Calculated properties

rMGGAC gives the rock salt InAs(110) surface (slab thickness = 12.0 Å) (remark: doubtful: the run may have ended in a false, metastable or unconverged electronic or spin state) an average DOS within approximately ±0.2 eV of the Fermi level of 0.371 states/eV per atom.
PBEsol+SOC predicts that a (001) film of DyTiGe (about 8 Å thick, with Sc for the outermost Dy) has an average DOS within approximately ±0.2 eV of the Fermi level of 0.913 states/eV per atom, a max. atomic spin moment ms of 0.104 μB and a maximum magnitude of the site-projected orbital moment of 0.002 μB.
r2SCAN meta-GGA predicts that the hexagonal AlCuLu(101̄0) surface [P6̄2m, hexagonal] (slab thickness = 18.1 Å) (remark: doubtful) has an average DOS within approximately ±0.2 eV of the Fermi level of 0.503 states/eV per atom.
DFT-LDA predicts that the tetragonal GaNi₂V(100) surface [I4/mmm, tetragonal] (slab thickness = 3.9 Å) has an average DOS within approximately ±0.2 eV of the Fermi level of 0.836 states/eV per atom.
r2SCAN+SOC predicts that the cubic ZrB₁₂(001) surface [Fm3̄m, cubic] (slab thickness = 11.0 Å) has an average DOS within approximately ±0.2 eV of the Fermi level of 0.153 states/eV per atom.
HSE06 hybrid DFT predicts that the hexagonal Hf₂S(112̄0) surface [P6₃/mmc, hexagonal] (slab thickness = 10.0 Å) has an average DOS within approximately ±0.2 eV of the Fermi level of 0.368 states/eV per atom.
DFT (PBEsol) gives BaSrIn [F-43m] an average DOS within approximately ±0.2 eV of the Fermi level of 1.255 states/eV per atom, a mean Fermi speed of 2.330 10⁵ m/s, a polycrystalline shear modulus in the Voigt-Reuss-Hill approximation of 9.46 GPa, a VRH-averaged elastic modulus E of 24.42 GPa, an elastic constant C11 of 37.60 GPa and an elastic constant C12 of 10.39 GPa.
DFT (PBEsol) predicts that the tetragonal AuSrP(100) surface [I4₁md, tetragonal] (slab thickness = 10.7 Å) has an average DOS within approximately ±0.2 eV of the Fermi level of 0.277 states/eV per atom.